A (1 1 0)-oriented surface of zircon-type TmVO4 (5.0 Å film) was studied in PBEsol, where its work function equals 6.95 eV.
Within r²SCAN+D3(BJ)-ATM, the (100) surface of SrScPd2Al (I-4m2) (6.4 Å film) is found to have a work function of 3.51 eV.
A (0 1 0)-oriented surface of TiSi2-type RuAl2 (8.0 Å film) was studied in r2SCAN (remark: doubtful), where its work function equals 4.82 eV.
Within r2SCAN, a (110) film of MgYPdAu (about 12 Å thick, with Zn for the outermost Au) is found to have a work function of 3.39 eV.
The (11-20) surface of TiCoSi4 (R-3m) (5.4 Å film) was studied in r2SCAN, where its work function equals 4.53 eV.
A (0 1 0)-oriented surface of Ca2Pt2GaSn3 (Cm, No. 8) (10.9 Å film) was studied in PBEsol, where its work function equals 3.93 eV.
The (11-20) surface of Y2TeS (R3m) (5.9 Å film) was studied in PBEsol, where its work function equals 3.25 eV.
A (1 0 0)-oriented surface of HfRhNiZn (I-4m2, No. 119) (4.0 Å film) was studied in TASK, where its work function equals 3.78 eV.
Within r2SCAN, a (1 0 0)-oriented surface of CoAlGe (P4/nmm, No. 129) (5.8 Å film) is found to have a work function of 4.78 eV.
Within vdW-DF3-opt2, the (10-10) surface of Y3RhAl3Sn2 (P-62m) (18.6 Å film) is found to have a work function of 3.66 eV.
Within HSE06, a (1 1 0)-oriented surface of Nb3Au2 (I4/mmm, No. 139) (9.5 Å film) is found to have a work function of 4.66 eV.
A (1 1 0)-oriented surface of CaPb (P4/mmm, No. 123) (10.1 Å film) was studied in r²SCAN+SOC, where its work function equals 2.81 eV.